According to HSE06, a (100)-oriented RhIr3 surface [No. 139] (slab thickness = 5.7 Å) has a computed band gap of 0.00 eV.